Simulation summary

CH2NH2* dissociation into CH2* and NH2* on Mo(321) by RPBE//rev-vdW-DF2 -> activation energy from the adsorbed reactant 0.70 eV
the reaction cyclo[CH(SiI)CHCHCHCH]* → cyclo[CH(Si)CHCHCHCH]* + I* on Si-terminated CoSi2(111) by r2SCAN+rVV10//rev-vdW-DF2 (remark: the same calculation in rev-vdW-DF2 missed its lab check) -> activation energy from the adsorbed reactant 0.37 eV
HCOOH(a) → HCOO(a) + H(a) on the Ir(111) facet by RPBE//rev-vdW-DF2 -> activation energy from the adsorbed reactant 0.43 eV, apparent activation energy relative to the gas-phase reactant 0.37 eV
reaction Ru(PhEt)* → Ru* + PhEt* on Ru(10-15), PhEt: ethylbenzene by rev-vdW-DF2 (remark: this method missed its lab check; the barrier may be too low, as DFT didn't follow the whole path) -> activation energy from the adsorbed reactant 0.91 eV